{"compound": "monoclinic ZrO2", "space_group": "P21/c", "system": "Cl–C defect pair (Cl_{O}–C_{O}), charge +3, at a 3-fold site of O, C1 symmetry, local vibrational mode: the only one, mainly a stretch of O-C", "method": "PBEsol at r²SCAN's lattice", "remark": "its lab check passed, but had no case like this", "ω_harm [1/cm]": 915}
{"compound": "otherwise H-saturated Si(110) surface", "system": "band of the scissor of BH2 bonded to Si (one mode per cell) at the reacting site after the step BH3(g) → BH2* + H* (at two bonded surface atoms (bare Si and bare Si)), cell covering 1.3 square nanometres", "method": "DFT-PBEsol", "remark": "the product may have lower forms", "harmonic vibrational wavenumber ν̃ [1/cm]": 1042}
{"compound": "α-quartz SiO2", "space_group": "P3221", "system": "F–As defect pair (F_{O}–As_{Si}), charge 0, C1 symmetry, local vibrational mode: the only one, mainly a stretch of Si-F, in a phonon gap", "method": "DFT-r2SCAN", "remark": "its lab check passed, but had no case like this", "ω_harm [1/cm]": 946}
{"compound": "hydroxyl-covered (0001) face of alpha-Al2O3 with 15.3 bridged OH groups/nm²", "system": "band of the O-H stretch of OH bonded to Mo (one mode per cell) at the reacting site after the step O-MoF5* + H2O → O-MoF4(OH)* + HF (earlier: MoF6 binds at O-H and loses F as HF), cell covering 1.4 square nanometres", "method": "rev-vdW-DF2", "remark": "such values missed their lab check in r2SCAN+rVV10; the product may have lower forms", "harmonic vibrational wavenumber ν̃ [1/cm]": 3631}